Simulation summary

- Sc4TiAs5 in I4/m: vdW-DF-cx (remark: doubtful: it includes the strain energy of another functional's geometry) ΔHf -1.31 eV atom⁻¹
- ordered Sn₀.₅Si₀.₅O₂ in Cc, monoclinic: DFT (LDA) (remark: doubtful: it includes the strain energy of another functional's geometry) ΔHf -2.27 eV atom⁻¹
- CuLuO₂ in R3̄m, rhombohedral: AM05 (remark: doubtful: it includes the strain energy of another functional's geometry) ΔHf -2.31 eV atom⁻¹
- CuAuPd₄ in P4/mmm, tetragonal: DFT-HSE06 (remark: doubtful: it includes the strain energy of another functional's geometry) ΔHf -0.11 eV atom⁻¹
- ordered EuSe₀.₅S₁.₅ in Imm2, orthorhombic: PET-OMat-S (machine-learned potential) ΔHf -1.39 eV atom⁻¹
- Zn₃Au₃Ti in R3̄, rhombohedral: DFT-PBEsol ΔHf -0.21 eV atom⁻¹
- Cu₉Ag in Pmmm, orthorhombic: DFT-HSE06 (remark: doubtful: it includes the strain energy of another functional's geometry) ΔHf 0.04 eV atom⁻¹
- LaRh2NiGa4 in R-3m: BEEF-vdW (remark: doubtful: it includes the strain energy of another functional's geometry) ΔHf -0.60 eV atom⁻¹
- Zr₈N₃O₂ in C2/m, monoclinic: DFT-PBEsol ΔHf -1.78 eV atom⁻¹
- MgZn4Cd3S2Se2Te4 in P1: MACE-MPA-0+D3(BJ) (machine-learned potential) ΔHf -0.59 eV atom⁻¹
- CdZn3S2Te2 in P3m1: DFT-HSE06 ΔHf -0.70 eV atom⁻¹
- VCo2NiSi5 in P3m1: vdW-DF-C09 (remark: doubtful: it includes the strain energy of another functional's geometry) ΔHf -0.47 eV atom⁻¹
- Ga₄Co₆FeMn in I4/mmm, tetragonal: PET-OMat-S (machine-learned potential) ΔHf -0.21 eV atom⁻¹
- Ru₃CuAg₄Co₄ in Cm, monoclinic: DFT-PBEsol ΔHf 0.49 eV atom⁻¹
- Co₂FeMn in P4/mmm, tetragonal: DFT-HSE06 ΔHf -0.26 eV atom⁻¹
- W2S3Te in C2/m, sheet, 1 layer: r2SCAN+SOC (remark: doubtful: it includes the strain energy of another functional's geometry) ΔHf -0.65 eV atom⁻¹